First-principles data

Task: estimate the PBEsol result for antipolar o-ZrO$_{2}$ (Pbca) with Ti substituted at 6.25% of the cation sites (lattice-matched to the polar phase's (001) plane under -3% biaxial strain, own minimum-energy orientation, cation disorder from a single Zr$_{30}$Ti$_{2}$O$_{64}$ SQS) (remark: not checked against measurements).
Answer: shortest lattice parameter of the pseudocubic cell 4.879 angstrom, intermediate pseudocubic lattice parameter 5.091 angstrom and longest pseudocubic lattice constant 5.271 angstrom

Q: What does r2SCAN+rVV10 give for yttrium-doped tetragonal ZrO$_{2}$ (space group P42/nmc) with Y on 12.5% of its cation sites and compensating vacancies on 3.12% of its O sites (lattice-matched to the polar phase's (111) plane under +2% biaxial strain, own minimum-energy orientation, cation disorder from a single Zr$_{28}$Y$_{4}$O$_{62}$ SQS) (remark: not checked against measurements; the tetragonal cell is distorted, and is tetragonal only on average)?
A: The shortest lattice parameter of the pseudocubic cell is 5.176 angstrom, the intermediate pseudocubic lattice parameter is 5.177 angstrom and the longest pseudocubic lattice constant is 5.204 angstrom.

Q: What does r2SCAN give for tetragonal Hf$_{0.5}$Zr$_{0.5}$O$_{2}$ in P42/nmc with Y at 6.25% and Sc at 6.25% of the cation sites and O vacancies at 3.12% of the O sites for charge neutrality (0 GPa, Hf$_{14}$Zr$_{14}$Y$_{2}$Sc$_{2}$O$_{62}$ quasirandom supercell, single configuration) (remark: not checked against measurements)?
A: The shortest lattice parameter of the pseudocubic cell is 5.098 angstrom, the intermediate pseudocubic lattice parameter is 5.098 angstrom and the longest pseudocubic lattice constant is 5.164 angstrom.

Task: estimate the LDA result for monoclinic (P21/c) ZrO2 with Gd on 6.25% of the cation sites and compensating vacancies on 1.56% of the O sites (clamped to the polar phase's (111) plane at +3% biaxial strain, in its own lowest orientation, one quasi-random Zr30Gd2O63 cell) (remark: not checked against measurements).
Answer: shortest lattice parameter of the pseudocubic cell 4.984 angstrom, intermediate pseudocubic lattice parameter 5.122 angstrom and longest pseudocubic lattice constant 5.331 angstrom

Q: What does r2SCAN give for Ti-doped t-HfO$_{2}$ (P42/nmc, 6.25% Ti on cation sites) (lattice-matched to the polar phase's (111) plane under -3% biaxial strain, own minimum-energy orientation, cation disorder from a single Hf$_{30}$Ti$_{2}$O$_{64}$ SQS) (remark: not checked against measurements; the tetragonal cell is distorted, and is tetragonal only on average)?
A: The shortest lattice parameter of the pseudocubic cell is 5.074 angstrom, the intermediate pseudocubic lattice parameter is 5.090 angstrom and the longest pseudocubic lattice constant is 5.329 angstrom.

Task: estimate the r2SCAN+rVV10 result for Si-doped t-Hf$_{0.5}$Zr$_{0.5}$O$_{2}$ (P42/nmc, 6.25% Si on cation sites) (lattice-matched to the polar phase's (111) plane under -1% biaxial strain, own minimum-energy orientation, cation disorder from a single Hf$_{15}$Zr$_{15}$Si$_{2}$O$_{64}$ SQS) (remark: not checked against measurements; the tetragonal cell is distorted, and is tetragonal only on average).
Answer: shortest lattice parameter of the pseudocubic cell 5.057 angstrom, intermediate pseudocubic lattice parameter 5.082 angstrom and longest pseudocubic lattice constant 5.213 angstrom

Task: estimate the PBEsol result for 3.12 cat.% Ca-doped tetragonal Hf$_{0.5}$Zr$_{0.5}$O$_{2}$ (P42/nmc) with 1.56% compensating plus 3.12% uncompensated vacancies on the O sites (0 GPa, Zr$_{16}$Hf$_{15}$CaO$_{61}$ quasirandom supercell, single configuration) (remark: not checked against measurements; the tetragonal cell is distorted, and is tetragonal only on average; the atoms moved further after the cell was relaxed, which leaves some stress).
Answer: shortest lattice parameter of the pseudocubic cell 5.064 angstrom, intermediate pseudocubic lattice parameter 5.069 angstrom and longest pseudocubic lattice constant 5.150 angstrom

Task: estimate the r2SCAN+rVV10 result for antipolar o-HfO$_{2}$ (Pbca) with 3.12% Mg cation substitution compensated by 1.56% vacancies on the O sublattice (lattice-matched to the polar phase's (111) plane under 0% biaxial strain, own minimum-energy orientation, cation disorder from a single Hf$_{31}$MgO$_{63}$ SQS) (remark: not checked against measurements).
Answer: shortest lattice parameter of the pseudocubic cell 5.002 angstrom, intermediate pseudocubic lattice parameter 5.056 angstrom and longest pseudocubic lattice constant 5.224 angstrom